Calculated properties

According to rev-vdW-DF2, SbAlCl6 in C2/m, monoclinic ((010) plane strained biaxially by +0.5%) has a calculated smallest direct gap of 3.173 eV. According to PBEsol, AuSb3O6 in P2/m, monoclinic (at 5 GPa) has a calculated smallest direct gap of 0.630 eV. According to r²SCAN+D3(BJ), SrCaNI in P63mc, hexagonal has a calculated smallest direct gap of 2.572 eV. According to PBEsol, CaZnGe2O6 in R-3, rhombohedral has a calculated smallest direct gap of 3.292 eV.